DFT results

GeTeSe [P3m1] was studied in RPA@r2SCAN (remark: doubtful: it includes the strain energy of another functional's geometry), where its mixing energy relative to GeTe<sub>2</sub> and GeSe<sub>2</sub> in the P-3m1 structure equals 93.56 meV per atom.